crystal & space group & system & method & remark & zero-phonon line for hole capture in charge state +1 [eV] & Franck–Condon shift for hole capture at charge +1 [eV] & mean phonon energy E$_{ph}$ for capture of a hole by the +1 charge state [meV] & lower-bound estimate of the Huang–Rhys parameter S for hole trapping in charge state +1 & classical activation barrier to radiationless hole capture at a centre of charge +1 [eV] & luminescence band maximum for radiative capture of a hole by the defect with charge +1 [eV] \\
\hline
tetragonal TbSF & P4/nmm & vacancy on the S sublattice (V$_{\mathrm{S}}$) & r2SCAN with HSE06 band edges & further charges may be stable & 1.97 & 0.82 & 26 & 31.4 & 0.41 & 1.15 \\